First-principles data

Task: estimate the DFT-r2SCAN result for MoCuNi<sub>2</sub> (I4/mmm, No. 139).
Answer: cell volume per atom 11.9 Å³ per atom

Task: estimate the DFT-PBEsol result for Zr<sub>5</sub>VAu<sub>2</sub> (P-4m2, No. 115) (remark: not the ground state).
Answer: lowest zone-centre optic mode frequency (negative when imaginary) 86.45 cm^-1